Computed values

[HSE06] Rb2KTlCl4 in P2/m, monoclinic: calculated band gap = 5.03 eV
[r2SCAN] CaFe4Sn6 in Fmm2, orthorhombic: net magnetization = 0.00 μB/atom
[r2SCAN+rVV10] Cs10Po4Se in I4/m, tetragonal: minimum Cs–Se interatomic distance = 3.68 Å, minimum Cs–Po interatomic distance = 3.88 Å
[HSE06] C3A in I4/mmm, tetragonal: calculated direct gap Eg^dir = 4.39 eV, calculated Eg^SOC = 4.21 eV